Calculated properties

Ti6O (space group P-31c) / r²SCAN (remark: elastically unstable) / elastic constant C11 171 GPa / elastic constant C12 171 GPa / elastic constant C13 76.8 GPa / elastic constant C33 276 GPa / elastic constant C44 79.4 GPa / elastic constant C15 -10.5 GPa
FeN2Se2 (space group C2/m) / r2SCAN+rVV10 / elastic constant C44 0.1 GPa / elastic constant C55 5.2 GPa / elastic constant C66 15.3 GPa / elastic constant C15 1.2 GPa / elastic constant C25 -0.6 GPa / elastic constant C35 -0.7 GPa